First-principles data

## VInO<sub>3</sub> (R3c)
TPSS results
density of electronic states g(E) within roughly 0.4 eV on either side of the Fermi level: 0.382 states/eV per atom
spin polarization around the Fermi energy: 98.62 %
highest spin magnetic moment among all atomic sites: 1.805 μB

## BaAgBiSe3 (P21/m), (010) surface, 6.4 Å film
HISS results
calculated bandgap: 1.82 eV

## Sc<sub>2</sub>CuSi<sub>3</sub> (Fmmm), titanium atom occupying a scandium lattice site (TiSc) (next to 2 Cu and 10 Si), on 1 of 12 sublattice sites
GGA-PBEsol results
density of electronic states g(E) within roughly 0.4 eV on either side of the Fermi level: 0.349 states/eV per atom

## YSc<sub>2</sub>Hf<sub>3</sub>N<sub>6</sub> (C2/m)
r²SCAN results
density of electronic states g(E) within roughly 0.4 eV on either side of the Fermi level: 0.207 states/eV per atom